At the DFT-r2SCAN level, GaNbTiN (space group P6̄m2) shows a density of states at the Fermi level of 0.57 per eV per atom.
According to DFT-r2SCAN, Ni14CuSn (space group Amm2) has a density of states at the Fermi level of 1.12 per eV per atom.
According to DFT-r2SCAN, Pd4Cu3Ga (space group I4/mmm) has a density of states at the Fermi level of 0.24 per eV per atom.
At the DFT-r2SCAN level, IrNi₃Zr₄ (space group Pmm2) shows a density of states at the Fermi level of 0.67 per eV per atom.
According to DFT-r2SCAN, Pr4Y11S22 (space group C2/m) has a density of states at the Fermi level of 0.069 per eV per atom.
According to DFT-r2SCAN, Sc₃AsP₂ (space group Pnma) has a density of states at the Fermi level of 0.11 per eV per atom.
According to DFT-r2SCAN, CoVB₂ (space group Pnma) has a density of states at the Fermi level of 0.59 per eV per atom.
According to DFT-r2SCAN, Sr2RuZn6 (space group P-3m1) has a density of states at the Fermi level of 0.48 per eV per atom.
According to DFT-r2SCAN, AuPrGe (space group P6₃mc) has a density of states at the Fermi level of 0.28 per eV per atom.
At the r2SCAN+rVV10 level, PaHg₃Cl₆ (space group C2/m) shows a density of states at the Fermi level of 0.071 per eV per atom.
At the DFT-r2SCAN level, Co₂FeSc₃ (space group P4/mmm) shows a density of states at the Fermi level of 0.60 per eV per atom.
At the DFT-r2SCAN level, NiNbTa (space group Fddd) shows a density of states at the Fermi level of 1.15 per eV per atom.
According to r2SCAN+U, Ru₂CrSr₆O₁₂ (space group C2/m) has a density of states at the Fermi level of 0.34 per eV per atom.
According to DFT-r2SCAN, Al₄AuPd₃Sr₂ (space group P4̄m2) has a density of states at the Fermi level of 0.51 per eV per atom.
At the DFT-r2SCAN level, Ti5MnFe6 (space group Immm) shows a density of states at the Fermi level of 0.86 per eV per atom.
According to r2SCAN+rVV10, Nb₂TiS₆ (space group C2/m) has a density of states at the Fermi level of 0.49 per eV per atom.
At the r2SCAN+rVV10 level, Ba₆PS₂At₃ (space group C2/m) shows a density of states at the Fermi level of 0.45 per eV per atom.
According to DFT-r2SCAN, Sr2PdAg3Zn4 (space group P-4m2) has a density of states at the Fermi level of 0.44 per eV per atom.
According to r2SCAN+rVV10, SnSrBa₂N (space group P4/mmm) has a density of states at the Fermi level of 0.60 per eV per atom.
According to DFT-r2SCAN, PtIr₂Rh₈ (space group C2/m) has a density of states at the Fermi level of 1.16 per eV per atom.
At the DFT-r2SCAN level, D022 Ga₃Nb shows a density of states at the Fermi level of 0.15 per eV per atom.
According to DFT-r2SCAN, In₃MoZr₄ (space group P4/mmm) has a density of states at the Fermi level of 0.72 per eV per atom.
At the DFT-r2SCAN level, La3Pt2Ga4 (space group C2/m) shows a density of states at the Fermi level of 0.66 per eV per atom.
According to DFT-r2SCAN, Pt₃Sr₃Ge (space group C2/m) has a density of states at the Fermi level of 0.38 per eV per atom.